formula, space group, functional, remark, shear modulus (Hill average) [GPa], Young's modulus (Hill average) [GPa], Poisson's ratio (Hill average)
PdSeS, Pca2₁, rev-vdW-DF2, doubtful, 22.26, 57.52, 0.292